Computed values

Within RPBE//r2SCAN+rVV10, the etch step O2(g) → O (on 1 Mo and 1 S) + O (on 3 Mo) (O2 breaking its O-O bond) on single-layer MoS2 with 1 of every 16 top-layer S atoms removed (1.40 nm² cell) (remark: not checked against measurements; a lower path may exist; a spin crossing wasn't calculated) is found to have an energy barrier from the adsorbed reactants to the transition state of 0.89 eV, a transition state energy E_TS referenced to the free reactants of -0.21 eV and an energy barrier for the reverse reaction of 2.53 eV.